Calculated properties

α-quartz SiO2(10-10) with a vicinal OH density of 7.6 per nm², band of the Si-O stretch of OH bonded to Si (one mode per cell) at the reacting site before the step O-H* + SiMe3(NMe2) → O-SiMe3* + HNMe2, 1.3 nm² cell / HSE06-D3(BJ) (remark: not checked against measurements; less sure, as it couples to atoms that were held) / surface-normal component of the infrared intensity per cell: 47 km/mol
amorphous InGaZnO4 with 6.9 OH per nm², band of the O-H stretch of OH bonded to Ga and In (one mode per cell) at the reacting site after the step O-SiH2(NHtBu)* + H2O → O-SiH2(OH)* + tBuNH2 (earlier: SiH2(NHtBu)2 binds at O-H and loses NHtBu as tBuNH2), 1.2 nm² cell / GGA-PBEsol (remark: not checked against measurements; one small patch, and a learned potential made the glass; the product may have lower forms; rough, from few k-points) / IIR per cell (in-plane, x + y): 100 km/mol
bare Ir(111), band of the rock of CH3 bonded to Si (the 3rd highest in wavenumber of 3 such; one mode per cell) at the reacting site after the step SiMe3* → SiMe2* + Me* (earlier: SiMe3(NMe2) dissociates at its bond to NMe2), 1.0 nm² cell / GGA-PBEsol (remark: not checked against measurements; the product may have lower forms) / surface-normal component of the infrared intensity per cell: 0.1 km/mol
hydroxylated monoclinic HfO2(001) slab carrying 7.6 bridging OH groups per square nanometer, band of the Hf-O stretch of OH bonded to two Hf (mixed with the antisymmetric Hf-O stretch of O bonded to three Hf; bend of OH bonded to two Hf; one mode per cell) at the reacting site before the step O-H* + (O)2HfCl2* → (O)3HfCl* + HCl (earlier: HfCl4 binds at O-H and loses Cl as HCl, then the grafted group loses Cl as HCl to another O-H; one surface proton had also moved), 1.1 nm² cell / r2SCAN+rVV10 (remark: not checked against measurements; less sure, as it couples to atoms that were held) / surface-normal component of the infrared intensity per cell: 12 km/mol